Calculated properties

* Li3Mg in Fm-3m, #225: DFT-LDA C44 16.40 GPa, isotropic Poisson ratio (VRH) 0.348
* YAlO3 in R-3c, -3.6% uniaxial strain along [0001], other dimensions held: DFT (PBEsol) minimum optical phonon frequency ω_min at the Γ point (imaginary modes negative) 85.88 cm-1
* VMnN in I41md, #109, +3% uniaxial deformation along [100]: DFT (PBE) (remark: doubtful) c 7.640 Å, density 6.436 g cm⁻³, mean distance to the closest neighbouring atom 1.929 Å, smallest first-neighbour distance of manganese 1.951 Å, maximum first-shell Mn–neighbour separation r_max 2.050 Å, mean transverse strain ε_trans -1.055 %
* HfZr2S3Se3 in P3m1, #156, -4.5% uniaxial deformation along [11-20]: rev-vdW-DF2 energy difference ΔE with respect to the unstrained lattice 19.47 meV per atom, σ_uniaxial (tensile > 0) -5.871 GPa
* gamma′-Ni3Al in Pm-3m, #221, +2.4% uniaxial deformation along [001]: DFT (PBEsol) net magnetic moment μ 0.16 μ_B/atom; vs experiment: unstrained Ni3Al (L12, Pm-3m): saturation moment per atom = 0.0575 μB
* zinc blende SnGe: r2SCAN meta-GGA mean atomic volume 28.7 Å³ per atom
* HfZrO4 in Pban, +2% biaxial strain in the (100) plane: DFT (PBE) mean atomic volume 11.8 Å³ per atom
* NbZrSi2O8 in I-4, #82: PW91 computed energy gap 0.00 eV
* Pb3N2P2 in Pm, #6: MACE-MPA-0 (machine-learned potential) (remark: doubtful: it relaxed to a cell whose proportions differ from the given one's by over 8%) minimum optical phonon frequency ω_min at the Γ point (imaginary modes negative) -113.7 cm-1
* CsRbCa2I6 in P4/mmm, #123: PET-OMat-S+D3(BJ) (machine-learned potential) mean atomic volume 45.4 Å³ per atom
* rock salt YSe: PET-OMAD-S (machine-learned potential) (remark: without LO-TO splitting) maximum zone-center phonon frequency (no LO-TO splitting) 208 cm-1
* SnWO5 in Pm, -3.6% uniaxial strain along [001], other dimensions held: DFT (PBE) mean distance to the closest neighbouring atom 1.901 Å, smallest first-neighbour distance of tungsten 1.800 Å, maximum first-shell W–neighbour separation r_max 2.025 Å
* BiSbSeTe2, sheet, +2% biaxial strain in its plane: PET-MAD-S 1.6 (machine-learned potential) (remark: without LO-TO splitting) maximum zone-center phonon frequency (no LO-TO splitting) 183 cm-1
* NaLaSn2O6 in P4/mmm: MACE-MPA-0 (machine-learned potential) (remark: without LO-TO splitting) maximum zone-center phonon frequency (no LO-TO splitting) 732 cm-1
* SnPtS4 in P2/m, #10: r²SCAN+D3(BJ) ΔE_f -0.56 eV per atom
* Ga4P2SbAs in Cm, #8, -2.4% (001) biaxial strain: DFT (PBEsol) energy difference ΔE with respect to the unstrained lattice 11.74 meV per atom, mean biaxial stress (tension positive) -3.446 GPa
* Al4S3Se3 in P2/m, +1.5% uniaxial strain along [100], other dimensions held: MACE-MPA-0+D3(BJ) (machine-learned potential) energy difference ΔE with respect to the unstrained lattice 1.865 meV per atom, σ_uniaxial (tensile > 0) 1.975 GPa
* NaInI4, freestanding sheet: r2SCAN meta-GGA computed minimum vertical band gap 2.018 eV
* Ga4PAsSb2 in R3m, #160: DFT (PBE) density 5.002 g cm⁻³, mean distance to the closest neighbouring atom 2.515 Å, a 4.193 Å, c 41.10 Å, ⟨d⟩ from the Ga site to its 4 NNs 2.570 Å
* PdNi in Pmmn, #59: r2SCAN meta-GGA net magnetic moment μ 0.56 μ_B/atom
* K2Bi2Co2O7 in C2/m: r2SCAN meta-GGA largest atomic spin magnetic moment 2.870 Bohr magnetons
* CrNO4 in Cmcm, #63: SevenNet-0 (machine-learned potential) (remark: doubtful: it relaxed to a cell whose proportions differ from the given one's by over 8%; without LO-TO splitting) maximum zone-center phonon frequency (no LO-TO splitting) 1491 cm-1
* Hf2TiSnS8, freestanding sheet, uniaxial ΔL/L_0 = +1.5% along the in-plane direction orthogonal to a shortest lattice vector: HSEsol (remark: doubtful: the step to a band edge, which was taken from another method's bands, may not hold here) valence band maximum below the vacuum level 6.95 eV
* hexagonal diamond (C), -0.8% (0001) biaxial strain: PBE0@PBE computed energy gap 4.99 eV; vs experiment: unstrained C (diamond, Fd-3m): band gap = 5.45 eV
* Fe2CoNi in Pmmm, #47, +3% equibiaxial strain in (100), other strain components zero: MACE-MPA-0 (machine-learned potential) energy difference ΔE with respect to the unstrained lattice 21.74 meV per atom, mean biaxial stress (tension positive) 9.849 GPa
* InP in R-3m, #166, under 12 GPa: DFT-LDA computed minimum vertical band gap 0.803 eV; vs experiment: InP (F-43m) at ambient pressure: band gap = 1.35 eV (300 K)
* TaTiO4 in Cmmm, +0.75% biaxial strain in the (100) plane: WC N(E) within ~0.2 eV of E_F 0.536 states/eV per atom, spin polarization near E_F 55.57 %, largest atomic spin magnetic moment 0.493 Bohr magnetons
* WMoGe2Si2 in Amm2: PET-OMAD-S (machine-learned potential) bulk elastic modulus 194 GPa
* Mo2SSe3, sheet, -1.5% uniaxial strain along a shortest lattice vector: DFT (PBE) energy difference ΔE with respect to the unstrained lattice 2.460 meV per atom, uniaxial membrane stress (negative in compression) -1.710 N/m
* GaAl3O6 in Cm, #8: r2SCAN meta-GGA (remark: doubtful: it includes the strain energy of another functional's geometry) ΔE_f -3.02 eV per atom
* Sr2Mn2ZnSn3 in I4mm, #107: DFT (PBEsol) mean atomic volume 25.7 Å³ per atom
* rhombohedral Sb in R-3m, -0.75% biaxial strain in the (10-10) plane: DFT (PBEsol) energy difference ΔE with respect to the unstrained lattice 0.681 meV per atom, mean biaxial stress (tension positive) -0.480 GPa